Simulation summary

crystal	symmetry	functional	result
ScMgAg	Pnma	DFT (r2SCAN)	interband contribution to ε$_2$ at 3 eV 6.4; interband contribution to ε$_2$ at 5 eV 6.5
AlPtIrTi	I$\bar{4}$m2	DFT (r2SCAN)	interband contribution to ε$_2$ at 3 eV 26; interband contribution to ε$_2$ at 5 eV 9.5
ZnY$_2$Si$_2$	C2/m	DFT (r2SCAN)	interband contribution to ε$_2$ at 0.5 eV 51; interband contribution to ε$_2$ at 0.75 eV 32; interband contribution to ε$_2$ at 1 eV 14; interband contribution to ε$_2$ at 1.25 eV 14; interband contribution to ε$_2$ at 1.5 eV 13; interband contribution to ε$_2$ at 2 eV 16
Au$_3$Ag$_3$Pt$_2$	Immm	DFT (r2SCAN)	interband contribution to ε$_2$ at 0.5 eV 69; interband contribution to ε$_2$ at 0.75 eV 33; interband contribution to ε$_2$ at 1 eV 23; interband contribution to ε$_2$ at 1.25 eV 20; interband contribution to ε$_2$ at 1.5 eV 19; interband contribution to ε$_2$ at 2 eV 12
ZnRhLa	P$\bar{6}$2m	DFT (r2SCAN)	interband contribution to ε$_2$ at 3 eV 14; interband contribution to ε$_2$ at 5 eV 8.0
Cu$_3$Mg$_9$Y	C2/m	DFT (r2SCAN)	interband contribution to ε$_2$ at 3 eV 9.0; interband contribution to ε$_2$ at 5 eV 2.7
Sc2Mo4Si5	Ibam	DFT (r2SCAN)	interband contribution to ε$_2$ at 3 eV 19; interband contribution to ε$_2$ at 5 eV 11
Ga$_2$Pd$_4$MnCr	P4/mmm	DFT (r2SCAN)	interband contribution to ε$_2$ at 0.5 eV 46; interband contribution to ε$_2$ at 0.75 eV 38; interband contribution to ε$_2$ at 1 eV 32; interband contribution to ε$_2$ at 1.25 eV 31; interband contribution to ε$_2$ at 1.5 eV 25; interband contribution to ε$_2$ at 2 eV 23
Pd$_8$LaCaB$_2$	P6/mmm	DFT (r2SCAN)	interband contribution to ε$_2$ at 3 eV 13; interband contribution to ε$_2$ at 5 eV 6.1
SnPtSrGe$_2$	I4mm	DFT (r2SCAN)	interband contribution to ε$_2$ at 3 eV 15; interband contribution to ε$_2$ at 5 eV 7.5
AlAuAgCu	F$\bar{4}$3m	DFT (r2SCAN)	interband contribution to ε$_2$ at 3 eV 12; interband contribution to ε$_2$ at 5 eV 4.8
AuEuGe	Imm2	DFT (r2SCAN)	interband contribution to ε$_2$ at 3 eV 15; interband contribution to ε$_2$ at 5 eV 6.8
AlMo$_6$Si	Pm$\bar{3}$	DFT (r2SCAN)	interband contribution to ε$_2$ at 0.5 eV 60; interband contribution to ε$_2$ at 0.75 eV 53; interband contribution to ε$_2$ at 1 eV 42; interband contribution to ε$_2$ at 1.25 eV 38; interband contribution to ε$_2$ at 1.5 eV 36; interband contribution to ε$_2$ at 2 eV 32
Tl3WO7	Cmcm	DFT (r2SCAN)	interband contribution to ε$_2$ at 0.5 eV 2.0; interband contribution to ε$_2$ at 0.75 eV 3.4; interband contribution to ε$_2$ at 1 eV 5.9; interband contribution to ε$_2$ at 1.25 eV 6.1; interband contribution to ε$_2$ at 1.5 eV 2.7; interband contribution to ε$_2$ at 2 eV 1.6
PdRhV$_2$	P4/mmm	DFT (r2SCAN)	interband contribution to ε$_2$ at 0.5 eV 77; interband contribution to ε$_2$ at 0.75 eV 53; interband contribution to ε$_2$ at 1 eV 52; interband contribution to ε$_2$ at 1.25 eV 41; interband contribution to ε$_2$ at 1.5 eV 42; interband contribution to ε$_2$ at 2 eV 35
Al$_3$V$_2$	P4/m	DFT (r2SCAN)	interband contribution to ε$_2$ at 3 eV 13; interband contribution to ε$_2$ at 5 eV 11